When In5GaP4Sb2 (Pmm2) (-1.6% biaxial strain in the (010) plane) is calculated with DFT-r2SCAN, the V/N is 27 Å³/atom.
When ScNbO4 (P-4m2) is calculated with TPSS (remark: doubtful), the effective mass of electrons is 0.63 m_e.
We ran SevenNet-0 (machine-learned potential) on Mn3Cu2IrSi6 (C2/m, no. 12) and found that its enthalpy of formation is -0.2 eV per atom.
When scheelite lutetium lithium fluoride (initial space group C2/c) is calculated with HSE06@PBE, the theoretical direct band gap is 10.29 eV. In the lab, it shows a band gap of 10.4 eV (scheelite, single crystal).
When elemental gallium (R-3m, no. 166) is calculated with r²SCAN+SOC, the density of electronic states g(E) within roughly 0.2 eV on either side of the Fermi level is 0.400 states/eV per atom.
We ran DFT-PBEsol on MnFe3Te4 (P-42m) and found that its V/N is 23 Å³/atom.
We ran vdW-DF-C09 on Ru2Ni (Pnma, no. 62) (with the lattice vectors of Co2Ni) and found that its density of electronic states g(E) within roughly 0.4 eV on either side of the Fermi level is 0.936 states/eV per atom.
We ran r²SCAN+rVV10 on Fe3Pt2 (I4/mmm, no. 139) and found that its density of electronic states g(E) within roughly 0.2 eV on either side of the Fermi level is 0.646 states/eV per atom, its near-E_F spin polarization is -60.41 % and its largest on-site spin moment is 3.026 μ_B.
We ran DFT-PBEsol on La4Fe4AlGa (C2, no. 5) and found that its density of electronic states g(E) within roughly 0.2 eV on either side of the Fermi level is 1.041 states/eV per atom, its near-E_F spin polarization is -26.42 % and its largest on-site spin moment is 1.042 μ_B.
When Mg2Sc2Li (I4/mmm, no. 139) (+1% (100) biaxial strain) is calculated with SevenNet-0 (machine-learned potential), the elastic strain energy is 0.382 meV per atom and the mean biaxial stress (tension positive) is 0.300 GPa.
When CrMn2AlB4 (Pmmm, no. 47) is calculated with HSE12s, the min. optical phonon freq. at Γ (imag. as negative) is 160.9 cm⁻¹.
When InGa6N4As3 (R3m, no. 160) (under biaxial strain of +1% in the (0001) plane, other dimensions fixed) is calculated with DFT-HSE06, the density of electronic states g(E) within roughly 0.4 eV on either side of the Fermi level is 0.070 states/eV per atom, the elastic strain energy is 2.476 meV per atom and the mean biaxial stress (tension positive) is 2.362 GPa.
We ran HSEsol on Sc4RuCo2Zn (R-3m, no. 166) and found that its V/N is 16 Å³/atom.
When La2STeH2 (P-3m1) is calculated with DFT-r2SCAN, the directional harmonic mean hole mass ⟨1/m_h*⟩⁻¹ is 0.732 m_e.
We ran DFT (LDA) on SrAu2SiS4 (I222) and found that its directional harmonic mean hole mass ⟨1/m_h*⟩⁻¹ is 0.584 m_e.
When hcp copper (P63/mmc, no. 194) is calculated with RPA@r²SCAN, the energy relative to fcc is -16.20 meV per atom.